otherwise H-covered Si(001)-2×1 with rebonded SB steps, reaction SiHCl3(g) → SiHCl2* + Cl* (dissociative adsorption) at two neighbouring rebonded atoms at a step's foot (bare Si and bare Si), 4.73 nm² cell by r2SCAN+rVV10 (remark: this method missed its lab check on barriers; a barrierless path may exist; a lower path may exist) → ΔE‡ (from the adsorbed state) 0.40 eV, ΔE‡ measured from the infinitely separated reactants 0.01 eV, reverse barrier height Eb,rev 2.49 eV, ΔE‡_overall, largest rise from any state to a subsequent one 0.40 eV
clean (110) surface of molybdenum, reaction [C6H5N]H* + InMe3 → [C6H5N]InMe2* + CH4 (InMe3 = trimethylindium) at a full inhibitor layer of aniline (bound by aniline → C6H6N* + ½ H2; 2.6 per nm²), 1.54 nm² supercell by rev-vdW-DF2//r2SCAN+rVV10 (remark: not checked against measurements; its electronic state is in doubt) → barrier height measured from the adsorbed state 1.45 eV
non-crystalline HfO2 with 6.7 surface OH groups per square nanometer, reaction O-[C5H13O2Si]* + Hf(NEtMe)4 → O-Hf(NEtMe)3* + [C5H13O2Si]NEtMe* (Hf(NEtMe)4 = tetrakis(ethylmethylamido)hafnium) at a full inhibitor layer of trimethoxy(propyl)silane (bound by Si(nPr)(OMe)3 + H* → SiC5H13O2* + CH4O; 2.5 per nm²), less one molecule per cell,, 1.19 nm² supercell by HSE06-D3(BJ)//r2SCAN+rVV10 (remark: not checked against measurements; an unconfirmed saddle; crowded by its periodic images; one patch of a glass that a learned potential made) → barrier height measured from the adsorbed state 1.91 eV
bare Ge(100), with buckled dimers (p(2×2)), reaction MoO2Cl* → MoO2* + Cl* (further dissociation; following MoO2Cl2 → MoO2Cl* + Cl*; the grafted Mo is bonded to three Ge of the surface), 1.28 nm² surface cell by r2SCAN+rVV10 (remark: not checked against measurements; a lower path may exist) → activation energy 1.26 eV, reverse barrier height Eb,rev 0.67 eV
amorphous Al2O3 with 7.2 OH per nm², reaction SnCl4 → SnCl3* + Cl*, 1.11 nm² cell by HSE06-D3(BJ)//r2SCAN+rVV10 (remark: r2SCAN+rVV10 missed its lab check on barriers; one patch of a glass that a learned potential made; other bonds change too; the slab has a lower form) → barrier height measured from the adsorbed state 0.63 eV, transition-state level, with the zero of energy at the separated reactants -1.01 eV
hydroxylated α-cristobalite SiO2(101) (4.9 single silanols/nm²), reaction O-H* + SiMe3(NMe2) → O-SiMe3* + HNMe2 (SiMe3(NMe2) = (dimethylamino)trimethylsilane), 1.63 nm² supercell by r2SCAN+rVV10 (remark: this method missed its lab check on barriers) → barrier height measured from the adsorbed state 0.56 eV, transition-state level, with the zero of energy at the separated reactants -0.46 eV
clean ruthenium (0001) surface, reaction H2 → H* + H* (dissociative adsorption), 1.01 nm² surface cell by RPBE//r2SCAN+rVV10 (remark: r2SCAN+rVV10 missed its lab check on barriers) → ΔE‡ (from the adsorbed state) 0.03 eV, ΔE‡ measured from the infinitely separated reactants -0.24 eV, reverse barrier height Eb,rev 0.63 eV
H-covered (0001) surface of 4H-SiC, reaction SiHCl(g) + H* → SiH2Cl* (insertion in a surface bond) at a surface Si atom, 0.98 nm² surface cell by RPBE//r2SCAN+rVV10 (remark: not checked against measurements) → ΔE‡ (from the adsorbed state) 0.36 eV, ΔE‡ measured from the infinitely separated reactants 0.37 eV, reverse barrier height Eb,rev 1.63 eV
fluorinated (-111) surface of monoclinic ZrO2 with 18.0 F atoms per nm², ligand transfer F* + HI → I* + HF, which hands I to a top Zr atom (originally bonded to 5 F and 3 O), 1.33 nm² surface cell by RPBE//r2SCAN+rVV10 (remark: r2SCAN+rVV10 missed its lab check on barriers; a lower path may exist; the starting site has a lower form; the surface is metastable, as it has a lower form) → barrier height measured from the adsorbed state 1.31 eV, relative energy of the transition state, with the separated reactants as zero 1.58 eV, ETS − E_products(ads) 0.28 eV, overall activation barrier including product desorption (maximum energy increase from any state to a subsequent one) 1.58 eV
β-Si3N4(0001) with 6.0 OH and 6.0 NH per nm², reaction N-H* + MoOF4 → N-MoOF3* + HF, 1.50 nm² cell by optB88-vdW//r2SCAN+rVV10 (remark: r2SCAN+rVV10 missed its lab check on barriers; a lower path may exist; includes a surface proton's move; the slab has a lower form) → barrier height measured from the adsorbed state 2.40 eV
a-SiCN:H with 39 at.% H (modeled as Si36N22C28H54), reaction Si-C + H2 → Si-H + H-C of one molecule with one Si-C bond, for the bond with the lowest-energy transition state found by r2SCAN on r2SCAN+rVV10 geometries (remark: barely checked against measurements; the glass is a bond-switching model; probably about 0.2 eV too low, to judge by coupled cluster on molecules) → reaction barrier measured from the molecule's most stable state beside the bond 1.87 eV
amorphous ZrSiO4, reaction Si-O + H2O → Si-OH + H-O of one molecule with one Si-O bond, at one 1.64 Å bond picked as typical, with the attacked Si bonded to 4 O, and the leaving O to 1 Si and 2 Zr at angles of 113° and 132° to the bond by rev-vdW-DF2 on r2SCAN+rVV10 geometries (remark: barely checked against measurements; a learned potential made the glass; other bonds change too; probably about 0.2 eV too low, to judge by coupled cluster on molecules; the search is unsure in glasses with a metal; the highest of 3 saddles; the H passes by way of another atom; includes the molecule's move from another atom, where it may react more easily; a higher saddle may lie on the way) → reaction barrier measured from the molecule's most stable state beside the bond 2.02 eV
silicon-rich hydrogenated amorphous silicon nitride (SiN:H) with 13% H (modelled as Si52N56H16), reaction Si-H + HF → Si-F + H2 of one molecule with one Si-H bond, at the bond with the lowest transition state found by r2SCAN on r2SCAN+rVV10 geometries (remark: barely checked against measurements; the glass is a bond-switching model; probably about 0.2 eV too low, to judge by coupled cluster on molecules) → reaction barrier measured from the molecule's most stable state beside the bond 1.11 eV
a-Nb2O5, reaction Nb-O + H2O → Nb-OH + H-O of one molecule with one Nb-O bond, at a typical Nb–O–Nb linkage of 151°, breaking bond 1.91 Å, target Nb bonded to 5 O, leaving O to 2 Nb by rev-vdW-DF2 on r2SCAN+rVV10 geometries (remark: barely checked against measurements; a learned potential made the glass; other bonds change too; probably about 0.2 eV too low, to judge by coupled cluster on molecules; the search is unsure in glasses with a metal; includes the molecule's move from another atom, where it may react more easily; the attacked bond doesn't fully break) → reaction barrier measured from the molecule's most stable state beside the bond 1.47 eV
non-crystalline Ta2O5 with 4.7 surface OH groups per square nanometer, reaction O-H* + MoOCl4 → O-MoOCl3* + HCl, 1.27 nm² supercell by optB88-vdW//r2SCAN+rVV10 (remark: r2SCAN+rVV10 missed its lab check on barriers; a lower path may exist; a proton moves first, over the path's highest saddle; includes a surface proton's move; one patch of a glass that a learned potential made; other bonds change too; the slab has a lower form) → barrier height measured from the adsorbed state 0.25 eV
a-TiO2, reaction Ti-O + H2O → Ti-OH + H-O of one molecule with one Ti-O bond, for the bond with the lowest-energy transition state found by PBE0-D3(BJ) on r2SCAN+rVV10 geometries (remark: barely checked against measurements; a learned potential made the glass; probably about 0.2 eV too low, to judge by coupled cluster on molecules; the search is unsure in glasses with a metal; the attacked bond doesn't fully break) → reaction barrier measured from the molecule's most stable state beside the bond 0.51 eV